DFT results

amorphous InGaZnO4 generated with a cooling rate of 270 K/ps, In atom (bonded to 6 O; to 5 O without the defect; 3.74 Å from the defect) at interstitial H (charge -1; as H on metal; nearest metals Zn at 1.6 Å, In at 1.9 Å, Zn at 2.9 Å, In at 3.1 Å and Ga at 3.2 Å) | r²SCAN (remark: such values missed their lab check, which had only other elements; a learned potential made the glass; usually not the lowest form at this charge) | quadrupole coupling C_Q of ¹¹⁵In: -286 MHz | field-gradient asymmetry η: 0.44
am-In2O3, In atom (bonded to 5 O; to 6 O without the defect; 2.40 Å from the defect) at an O vacancy holding two H (charge +2; as one H on metal and a hydroxyl; the missing O was bonded to 4 In; nearest metals In at 2.0 Å, In at 2.3 Å, In at 2.4 Å, In at 3.0 Å and In at 3.7 Å) | r²SCAN (remark: such values missed their lab check, which had only other elements; a learned potential made the glass) | quadrupole coupling C_Q of ¹¹⁵In: 187 MHz | field-gradient asymmetry η: 0.79
amorphous In-Ga-Zn oxide (In:Ga:Zn = 10:1:1), In atom (bonded to 6 O; 3.64 Å from the defect) at interstitial H (charge -1; as a hydroxyl; nearest metals Zn at 2.3 Å, Ga at 2.4 Å, In at 2.6 Å, In at 2.6 Å and In at 2.9 Å) | HSE06 on r²SCAN geometries (remark: such values missed their lab check, which had only other elements; a learned potential made the glass; it may ionize in a larger cell; metals trap two of the electrons, and in HSE06 such forms are almost never as stable as charge +1; includes a lasting rearrangement of the glass; the sign means little, as η is near 1) | quadrupole coupling C_Q of ¹¹⁵In: -128 MHz